monoclinic ScNbS4 (space group C2/m, monoclinic)
functional: PBEsol
remark: doubtful: the gap is so narrow that the bands may be inverted
hole mass (harmonic mean over directions): 0.870 m_e

tetragonal Mo3IrPt2 (space group P4/mmm, tetragonal)
functional: WC
density of states within about 0.2 eV of the Fermi level: 0.813 states/eV per atom